DFT results

Calculations on Mg4PdAu2 [R-3m] with DFT (PBEsol) yield a volume per atom of 18.4 Å³ per atom.